Calculated properties

Q: What does r2SCAN+rVV10 with HSE06 band edges give for monolayer ZrS2 on Zr(10-10) (remark: the sheet didn't stay whole; this method failed a lab check: a barrier's change between two contacts, against spectra)?
A: The electron injection barrier is 0.652 eV and the hole injection barrier is 1.33 eV.

Task: estimate the r2SCAN+rVV10 with HSE06 band edges result for Pnma Ru2Si(001) on P4mm PbTiO3(100) (remark: this method failed a lab check: a barrier's change between two metals on one substrate).
Answer: electron injection barrier 0.695 eV and hole injection barrier 2.16 eV

Task: estimate the r2SCAN+rVV10 with HSE06 band edges result for Ni3Se2(10-11) on a TiPtSn(110) substrate (remark: this method failed a lab check: a barrier's change between two metals on one substrate).
Answer: electron injection barrier 0.746 eV and hole injection barrier 0.459 eV

Task: estimate the r2SCAN+rVV10 with HSE06 band edges result for Fm-3m Al(110) on F-43m NdPdBi(110) (remark: this method failed a lab check: a barrier's change between two metals on one substrate; 4f levels left out).
Answer: electron injection barrier 0.316 eV and hole injection barrier -0.103 eV